Simulation summary

Ti2RuNiSi2 (space group R-3m) by PET-OMat-S (machine-learned potential) → bulk modulus 143 GPa